DFT results

formula  symmetry  case  method  remark  result
PdZr3Si3  #12  -  PET-OMat-S (machine-learned potential)  -  volume 17.4 Å³/atom
C6H9BrN2Se2  C2/c  -  r²SCAN+D3(BJ)  doubtful: the cell isn't fully relaxed  formation energy -0.04 eV/atom
Al4NiCo3  #229  lattice parameters set to Co3PtAl4 values  r²SCAN  -  density of states within about 0.2 eV of the Fermi level 0.356 states/eV per atom; spin polarisation near the Fermi level 29.13 %; largest spin moment on one atom 0.772 μB
Pt7Ti  #139  -  MACE-MPA-0 (machine-learned potential)  -  volume 15.4 Å³/atom